[r2SCAN+rVV10 with HSE06 band edges] SiO₂ (110) [I4̄2d]/ZnO (101̄0) stack: valence band offset of the film with respect to the substrate = -2.22 eV, conduction band offset of the film with respect to the substrate = 3.09 eV
[r2SCAN+rVV10 with HSE06 band edges] PbF₂ (111) covered by hexagonal Co (0001) (remark: this method failed a lab check: a barrier's change between two metals on one substrate): Schottky barrier height for electrons = 2.04 eV, Schottky barrier height for holes = 3.38 eV
[r2SCAN meta-GGA] AlV electrode on a-ZrO₂ (remark: a learned potential made the glass; this method failed a lab check: effective work function on HfO₂): WF_eff = 3.83 eV
[r2SCAN+rVV10 with HSE06 band edges] AlF₃ (101̄4) covered by Fe (110) (remark: this method failed a lab check: a barrier's change between two metals on one substrate): Schottky barrier height for electrons = 3.61 eV, Schottky barrier height for holes = 7.14 eV